[r2SCAN with HSE06 band edges] tetragonal HfO2, hafnium vacancy defect, in the growth regime where the defect forms most readily: defect formation energy at the valence band maximum (q = +2) = 3.71 eV, defect formation energy at the valence band maximum (q = +1) = 4.61 eV, defect formation energy at the valence band maximum (q = -1) = 7.53 eV, defect formation energy at the valence band maximum (q = -4) = 12.85 eV
[r2SCAN+rVV10 with HSE06 band edges] Zn3BeTe4 in P-43m, Zn on Te's site, in the growth that favours it most: defect formation energy at the valence band maximum (q = +2) = 1.72 eV, defect formation energy at the valence band maximum (q = +1) = 2.29 eV, defect formation energy at the valence band maximum (q = 0) = 3.07 eV, defect formation energy at the valence band maximum (q = -1) = 4.42 eV, defect formation energy at the valence band maximum (q = -2) = 6.27 eV, defect formation energy at the valence band maximum (q = -3) = 9.17 eV
[r2SCAN with HSE06 band edges] BaO3Sr2 in P-3m1, no. 164, strontium vacancy defect, in the growth regime where the defect forms most readily (remark: further charges may be stable): defect formation energy at the valence band maximum (q = 0) = 3.78 eV, defect formation energy at the valence band maximum (q = -1) = 3.95 eV, defect formation energy at the valence band maximum (q = -2) = 5.22 eV
[r2SCAN+rVV10 with HSE06 band edges] Be2Cl6Te7 in Pnnm, no. 58, oxygen-on-chlorine substitution, Wyckoff site 8h, x = 0.14, y = 0.15, z = 0.15, in equilibrium with the competing phases the compound would decompose into: defect formation energy at the valence band maximum (q = +1) = 1.89 eV, defect formation energy at the valence band maximum (q = 0) = 2.08 eV, defect formation energy at the valence band maximum (q = -1) = 2.77 eV
[r2SCAN with HSE06 band edges] HO8P2RbZn2 in P-1, no. 2, indium-on-zinc substitution, Wyckoff position 2i (0.31, 0.39, 0.89), at the chemical potential limit that most favours the defect: defect formation energy at the valence band maximum (q = +1) = -1.84 eV, defect formation energy at the valence band maximum (q = 0) = 2.33 eV, defect formation energy at the valence band maximum (q = -1) = 6.19 eV
[r2SCAN with HSE06 band edges] baddeleyite-type NOTa, titanium-on-tantalum substitution, in the growth regime where the defect forms most readily: defect formation energy at the valence band maximum (q = +3) = -0.32 eV, defect formation energy at the valence band maximum (q = +2) = 0.38 eV, defect formation energy at the valence band maximum (q = 0) = 2.52 eV, defect formation energy at the valence band maximum (q = -1) = 3.16 eV
[r2SCAN with HSE06 band edges] CuGa2AsSe2 in I-4m2, Se on As's site, in the growth that favours it most: defect formation energy at the valence band maximum (q = +1) = -0.08 eV, defect formation energy at the valence band maximum (q = 0) = 0.80 eV
[r2SCAN+rVV10 with HSE06 band edges] Ba2GeSe2Te2 in P21/m, no. 11, aluminum-on-germanium substitution, in the growth regime where the defect forms most readily (remark: further charges may be stable): defect formation energy at the valence band maximum (q = -1) = 0.98 eV